GaInHf4 (P4/mcc), point defect In_Ga^{0}, 24 atoms per supercell, pure elements as reference / r2SCAN+rVV10 (remark: doubtful: it includes the strain energy of another functional's geometry) / defect formation enthalpy ΔH_f: 1.1 eV
PtTi2 (I4/mmm), point defect O_i^{0}, 27 atoms per supercell, pure elements as reference / MACE-MPA-0 (machine-learned potential) / defect formation enthalpy ΔH_f: -3.5 eV
In2Tl3I5 (C2/m), point defect In_Tl^{0} (site 2 of 2), 30 atoms per supercell, pure elements as reference / optB88-vdW (remark: doubtful: it includes the strain energy of another functional's geometry) / defect formation enthalpy ΔH_f: 0.3 eV
Ir4YMg (F-43m), point defect Ir_Mg^{0}, 24 atoms per supercell, pure elements as reference / HSE06 (remark: doubtful: it includes the strain energy of another functional's geometry) / defect formation enthalpy ΔH_f: 2.7 eV
Ca3Ag8Ga (Cm), neutral Ga-on-Ca antisite (next to 12 Ag and 4 Ca), 36-atom cell, from the pure elements / HSE06 (remark: doubtful: it includes the strain energy of another functional's geometry) / defect formation enthalpy ΔH_f: 0.6 eV
Ag2Cu3NiSn2 (Pm), neutral Cu-on-Ag antisite (next to 2 Ag, 6 Cu and 4 Sn), 32-atom cell, from the pure elements / r²SCAN / defect formation enthalpy ΔH_f: -0.2 eV
CaIrPtSi2 (P4/nmm), neutral Ca vacancy, 30-atom cell, from the pure elements / PET-MAD-S 1.6 (machine-learned potential) / defect formation enthalpy ΔH_f: 3.5 eV
CuNi2PdSc4 (R-3m), point defect V_Pd^{0}, 32 atoms per supercell, pure elements as reference / AM05 (remark: doubtful: it includes the strain energy of another functional's geometry) / defect formation enthalpy ΔH_f: 2.3 eV
Zn6NiMn (P4/mmm), point defect V_Zn^{0} (site 1 of 2), 32 atoms per supercell, pure elements as reference / r²SCAN / defect formation enthalpy ΔH_f: 1.0 eV
InAl3As3Sb (R3m), neutral As-on-Sb antisite, 32-atom cell, from the pure elements / HSE06 (remark: doubtful: it includes the strain energy of another functional's geometry) / defect formation enthalpy ΔH_f: -0.8 eV
AuNb3 (Pm-3n), point defect V_Nb^{0}, 32-atom supercell, Au-rich conditions / r²SCAN / defect formation enthalpy ΔH_f: 1.8 eV
Hf4Nb2Al3C3 (C2/c), neutral H interstitial, 24-atom cell, from the pure elements / PBEsol / defect formation enthalpy ΔH_f: -0.6 eV